Mg-site Al (Al_Mg) in ordered MgBr₀.₅Cl₁.₅ [R3̄m] (site 9e at 0.5 0 0) was studied in r²SCAN+rVV10 with HSE06 band edges, where its unpaired electrons (charge +1) equals 0.00, its unpaired electrons (charge 0) equals 1 and its unpaired electrons (charge -1) equals 0.00. Nb-site C (C_Nb) in zeta-niobia was studied in DD-RSH-CAM (remark: further charges may be stable), where its transition level above valence band (+3/-1) equals 2.58 eV and its transition level below conduction band (+3/-1) equals 2.33 eV.